[DFT-r2SCAN] Ga3In2P5 (No. 44), (100) biaxial strain, ε = -1.6%: volume = 21.8 Å³/atom
[MACE-MPA-0 (machine-learned potential)] Cu2Fe2Pt3 (No. 12): lowest optical phonon at the zone centre (negative if imaginary) = 63.24 cm⁻¹
[DFT-PBEsol] Ba2HfO4 (No. 139), (110) biaxial strain, ε = +1%: static dielectric constant = 34.1
[DFT-PBEsol] cubic KO3Ta, +1% (110) biaxial strain, out-of-plane dimension fixed: energy relative to the unstrained cell = 3.446 meV/atom, mean in-plane stress, positive in tension = 4.638 GPa